DFT results

Formula & Space group & Case & Theory & Remark & Result \\
\hline
tetragonal AlN & P4$_2$/mnm & +3% strain applied along the [110] axis & SCAN & - & energy relative to the unstrained structure 9.480 meV/atom; uniaxial stress (+ tensile, − compressive) 9.570 GPa \\
monoclinic BaSrScNbO$_6$ & Cm & +1% biaxial (001) strain at constant perpendicular cell length & DFT (PBEsol) & - & energy relative to the unstrained structure 3.005 meV/atom; average in-plane normal stress (+ tensile, − compressive) 3.532 GPa \\
trigonal Ga$_4$B$_2$As$_3$Sb$_3$ & P3m1 & biaxial ε$_∥$ = +1%, (0001) plane & B1WC & - & energy relative to the unstrained structure 1.869 meV/atom; average in-plane normal stress (+ tensile, − compressive) 1.442 GPa \\
rhombohedral GaBP$_2$ & R3m & biaxial ε$_∥$ = +3%, (0001) plane & DFT (PBEsol) & - & energy relative to the unstrained structure 20.13 meV/atom; average in-plane normal stress (+ tensile, − compressive) 6.571 GPa \\
CuAu-type In$_{0.5}$Ga$_{0.5}$P & - & +1% strain applied along the [001] axis & r2SCAN meta-GGA & - & energy relative to the unstrained structure 0.544 meV/atom; uniaxial stress (+ tensile, − compressive) 0.809 GPa \\
rhombohedral WS$_2$ & - & -0.5% strain applied along the [11-20] axis & PET-OMat-S+D3(BJ) (machine-learned potential) & - & energy relative to the unstrained structure 0.335 meV/atom; uniaxial stress (+ tensile, − compressive) -1.180 GPa \\
FeSi-type RuSi & - & +1% strain applied along the [110] axis & PET-MAD-S 1.6 (machine-learned potential) & - & energy relative to the unstrained structure 0.635 meV/atom; uniaxial stress (+ tensile, − compressive) 1.758 GPa \\
Zn4OTe3 & P-43m & -1.5% biaxial strain in the (001) plane & AM05 & - & energy relative to the unstrained structure 1.911 meV/atom; average in-plane normal stress (+ tensile, − compressive) -0.894 GPa \\
orthorhombic KNa$_2$ZnH$_5$ & Immm & biaxial ε$_∥$ = -1%, (001) plane & DFT (PBEsol) & - & energy relative to the unstrained structure 0.578 meV/atom; average in-plane normal stress (+ tensile, − compressive) -0.741 GPa \\
tetragonal LaNbO$_4$ & - & uniaxial strain ∥ [001]: +3%, transverse dimensions constant & r²SCAN+SOC & - & energy relative to the unstrained structure 6.258 meV/atom; uniaxial stress (+ tensile, − compressive) 4.597 GPa \\
trigonal CsInW$_2$O$_8$ & P-3m1 & biaxial ε$_∥$ = -1%, (10-10) plane & DFT (PBEsol) & - & energy relative to the unstrained structure 0.599 meV/atom; average in-plane normal stress (+ tensile, − compressive) -0.478 GPa \\
monoclinic La$_3$NOS$_2$ & C2/m & [100], [010] shear strain component = +1.5% & DFT (PBEsol) & - & energy relative to the unstrained structure 0.648 meV/atom; shear stress σ$_s$ 0.629 GPa \\
cubic perovskite CsYbCl3 & Pm-3m & +0.8% uniaxial strain along [110] & SG4 & 4f levels left out & energy relative to the unstrained structure 0.181 meV/atom; uniaxial stress (+ tensile, − compressive) 0.278 GPa \\
Li2HfCl6 & R-3 & -1% uniaxial strain along [11-20] & r²SCAN+rVV10 & - & energy relative to the unstrained structure 0.335 meV/atom; uniaxial stress (+ tensile, − compressive) -0.491 GPa \\
Ga4AlBN6 & R3 & -2% uniaxial strain along [0001] & r2SCAN meta-GGA & - & energy relative to the unstrained structure 4.914 meV/atom; uniaxial stress (+ tensile, − compressive) -7.667 GPa \\
tetragonal ordered Ga$_{0.5}$Al$_{0.5}$N & P4/nmm & [110], [001] shear strain component = +3% & DFT (PBEsol) & - & energy relative to the unstrained structure 6.283 meV/atom; shear stress σ$_s$ 7.572 GPa \\